compound; space group; theory; heat of formation [eV per atom]; experiment
NbTcSe4; Cm, monoclinic; r2SCAN+rVV10; -0.7; -
silver antimony selenide; C2/c, monoclinic; DFT-r2SCAN; -0.2; AgSbSe2 (Fm-3m): formation enthalpy = -91 kJ/mol (298 K, EMF)
Fe3NiIr2; Cmmm, orthorhombic; DFT-r2SCAN; -0.1; -
BaSrMgZn; P4mm, tetragonal; DFT-r2SCAN; -0.1; -
MgNi12B5; Immm; DFT-r2SCAN; -0.2; -
Tl2CuF8; C2/m; DFT-r2SCAN; -1.9; -
CuMg14AlO16; Pmmm; DFT-r2SCAN; -2.8; -
C12H16ClN5O2S; P-1; r2SCAN+rVV10; -0.2; -
Cm2O2(CN2); P-3m1, trigonal; DFT-r2SCAN; -2.2; -
Sr2AgNpS5; Cmc2_1, orthorhombic; DFT-r2SCAN; -1.7; -
Na2In3Ge; Cm; DFT-r2SCAN; -0.2; -
SrZnAsH; P3m1, trigonal; DFT-r2SCAN; -0.8; -
Mg2MnNi2; Immm, orthorhombic; DFT-r2SCAN; -0.1; -
Zr2NbRu; P4/mmm; DFT-r2SCAN; -0.3; -
ordered Cs0.25Rb0.75Cl; Cmmm, orthorhombic; r2SCAN+rVV10; -2.3; -
Ce4Pu3O12; P-1; r2SCAN+U; -3.7; -
C5H4N4S; Ibam, orthorhombic; r2SCAN+rVV10; 0.0; -
Mg3B7O13F; R3c; DFT-r2SCAN; -2.8; -
Sr3Mg4Ga4; Immm; DFT-r2SCAN; -0.3; -
RaAl2S4; Cccm, orthorhombic; r2SCAN+rVV10; -1.7; -
Ca6Ga2O; P21/c; DFT-r2SCAN; -0.9; -
La6RhZn2; P-62m, hexagonal; DFT-r2SCAN; -0.3; -
antiperovskite manganese copper nitride; -; DFT-r2SCAN; -0.3; -
Ta4CoC2; Cmcm, orthorhombic; DFT-r2SCAN; -0.6; -
CsK2LaBr6; R3, rhombohedral; r2SCAN+rVV10; -2.1; -
CsK2Te6; C2/m, monoclinic; r2SCAN+rVV10; -0.7; -
Rh3S8; R-3; DFT-r2SCAN; -0.5; -
Na3Ag2IrO6; C2/m, monoclinic; DFT-r2SCAN; -1.0; -
C4H6N4O8; P-1, triclinic; r2SCAN+rVV10; -0.2; -
Mn3TiP6Te2O24; R3, rhombohedral; r2SCAN+U; -2.2; -
AcTeI; Pmmn, orthorhombic; r2SCAN+rVV10; -1.8; -
KTl2CrF6; Fm-3m, cubic; r2SCAN+U; -2.7; -